Simulation summary

formula & theory & remark & relative stability of substitutional C (energy above the lowest-energy C state there) [eV] & energy of the C interstitial relative to the lowest-energy C configuration there [eV] \\
\hline
C diffusion in the Σ9 symmetric tilt grain boundary of fcc Rh with (221) boundary plane and [11̄0] tilt axis & DFT-PBEsol & the same calculation in r2SCAN missed its lab check & 1.37 & 0.00 \\
C diffusion in bulk hcp Ru & RPBE & the same calculation in r2SCAN missed its lab check & 1.84 & 0.00 \\